Computed values

Crystal, Space group, Case, Theory, Remark, Result
samarium oxyfluoride (SmOF), R-3m, interstitial hydrogen, HSE06, 4f levels left out, (+1/-1) CTL above the VBM 3.72 eV; (+1/-1) CTL below the CBM 2.52 eV
NbW5, Cmmm, "(001) surface, ending in NbW2 over 3 W and, on the other side, ending in 3 W over NbW2", r²SCAN, -, mean surface energy γ 3.34 J/m2; directionally averaged mean tensile surface stress f 4.5 N/m
PdTiO4, I41md, "Ni on Ti's site, in equilibrium with the phases into which the crystal would decompose", r2SCAN with HSE06 band edges, further charges may be stable, "formation energy (charge 0, Fermi level at VBM) 0.89 eV; formation energy (charge -1, Fermi level at VBM) 2.15 eV; formation energy (charge -2, Fermi level at VBM) 3.57 eV"
WMo, P4/nmm, "(101) surface, ending in half a plane of Mo over WMo", r²SCAN, -, outward displacement of the outermost Mo atoms relative to the slab centre -0.28 Å
Sr₃P₆O₆N₈, P-3, "manganese atom occupying a strontium lattice site, 2d site (1/3, 2/3, 0.12), chemical potentials fixed by the decomposition products", r2SCAN with HSE06 band edges, further charges may be stable, formation energy ΔEf with the Fermi level at the center of the bandgap 2.90 eV
Ge4SeS3, P-1, "neutral S vacancy, site 2i at 0.19 0.21 0.66, S-rich", r2SCAN+rVV10, -, ΔEf 2.48 eV
GaPoBr, P2₁/c, bromine antisite on the polonium site, HSE06, further charges may be stable, (+1/-1) CTL above the VBM 1.56 eV; (+1/-1) CTL below the CBM 0.64 eV
La₅Gd₃O₁₂, P1, "(010) face, terminated by GdO₃ over La, from the bulk band edges", HSE06, -, electron affinity (EA) 0.11 eV
InGaZnO4, P2/m, "Al on Ga's site next to a vacancy of In, an ordered alloy", r²SCAN, the host may rearrange around Al_Ga–v_In(0); Al_Ga–v_In can rearrange into a lower defect; the host may rearrange around v_In(0), binding energy Eb (isolated defects minus complex) for Al_Ga⁰ + V_In⁰ → (Al_Ga–V_In)⁰ 0.04 eV
monoclinic dysprosia, -, oxygen self-interstitial, HSE06, 4f levels left out, (+1/0) CTL above the VBM 0.24 eV; (+1/0) CTL below the CBM 5.32 eV; (0/-2) CTL above the VBM 2.44 eV; (0/-2) CTL below the CBM 3.12 eV
BiSiSe₃, R-3, "(10-17) face, terminated by Se over Se (out of SiSe), Si (out of SiSe), BiSe and Se, from the bulk band edges", r2SCAN+rVV10, -, ionization potential (IP) 5.31 eV
ordered AgIn₀.₅Ga₀.₅Te₂, I-4, indium monovacancy, r2SCAN+rVV10 with HSE06 band edges, further charges may be stable, no. of unpaired e⁻ (charge 0) 1; no. of unpaired e⁻ (charge -1) 0.00; no. of unpaired e⁻ (charge -2) 1; no. of unpaired e⁻ (charge -3) 0.00